Calculated properties

Q: What does GGA-PBEsol give for Pd3Pt3NiSn (Amm2) (remark: doubtful: the average over energy may be far from the value at the Fermi level itself, and can even change the other way)?
A: The average DOS within approximately ±0.4 eV of the Fermi level is 1.263 states/eV per atom.

Q: What does HISS give for the (110) face of SrHN (I4mm) (10.6-Å-thick slab)?
A: The electron affinity (EA) is 0.9 eV.

Q: What does HSE06 give for cubic Hf3N4 (I-43d)?
A: The calculated width of the largest electronic gap close to EF is 1.959 eV and the calculated energy separation between the highest filled and lowest empty states is 1.959 eV.
When Hf3N4 (I-43d) is measured, the band gap is 1.8 eV (cubic Th3P4 type, nearly direct; spectroscopy combined with theory, soft X-ray spectroscopy).

Q: What does PET-OMAD-S (machine-learned potential) give for Ta3TiMo2Pt2 (I4mm)?
A: The highest zone-center phonon frequency of the computed cell is 268.7 cm-1.

Task: estimate the HSE06+D3 result for HfSe3 (P21/m).
Answer: mean interlayer spacing ⟨d⟩ 9.521 Å

Q: What does r2SCAN+rVV10 give for a sodium-on-yttrium substitution (Na(Y)) in M'-YTaO4 (P2/c) (site fraction 1/4)?
A: The total spin moment ms of the cell is 2 μ_B and the highest spin moment of any atom is 0.473 μ_B.

Q: What does SevenNet-l3i5 (machine-learned potential) give for ordered Ta0.25Nb0.75NO (C2)?
A: The cell volume per atom is 14 Å³/atom.

Task: estimate the EAM (force field) result for the (001) face of Ti3W (Cmcm) (8.8-Å-thick slab).
Answer: surface energy γ 1.6 J/m^2